First-principles data

Q: What does r2SCAN give for CaHfV2O8 [I-4m2]?
A: The atomic volume is 12 Å3/atom.

Task: estimate the PBEsol result for Mo6Nb2Ti [P-31m, no. 162].
Answer: atomic volume 16 Å3/atom

Task: estimate the r2SCAN result for Hg2CdSe3 [Cmc21, no. 36] (remark: doubtful: two programs disagree under PBEsol).
Answer: atomic volume 29 Å3/atom

Task: estimate the r2SCAN result for NbZr5C6 [C2/m, no. 12].
Answer: atomic volume 13 Å3/atom

Q: What does rev-vdW-DF2 give for Ga2ZnSe4 [Cm, no. 8]?
A: The atomic volume is 24 Å3/atom.

Q: What does r²SCAN+D3(BJ)-ATM give for InGeTe3 [P-31m, no. 162]?
A: The atomic volume is 32 Å3/atom.

Q: What does MACE-MPA-0 (machine-learned potential) give for Rh4PtV3 [Amm2, no. 38]?
A: The atomic volume is 14 Å3/atom.

Task: estimate the PBEsol result for TiAg2 [P6/mmm].
Answer: atomic volume 16 Å3/atom

Task: estimate the PBEsol result for W2SrBaO8 [I-4, no. 82].
Answer: atomic volume 15 Å3/atom

Task: estimate the PBEsol result for Ir10Ta5Hf [P2/m, no. 10].
Answer: atomic volume 15 Å3/atom

Task: estimate the PET-OMat-S (machine-learned potential) result for Al2Co3Ni [P4/mmm, no. 123].
Answer: atomic volume 11 Å3/atom

Task: estimate the HSE06 result for VRb2Se5 [C2, no. 5] (remark: not the ground state).
Answer: atomic volume 34 Å3/atom

Task: estimate the HSE06 result for AlMg2NaSeS3 [Cm, no. 8].
Answer: atomic volume 24 Å3/atom

Q: What does r2SCAN give for AlCr2C [R-3m, no. 166]?
A: The atomic volume is 11 Å3/atom.

Task: estimate the HSE06 result for RbCdBiBrCl5 [P1].
Answer: atomic volume 35 Å3/atom

Task: estimate the PBEsol result for ordered Si0.5Ge0.5 [P21, no. 4].
Answer: atomic volume 19 Å3/atom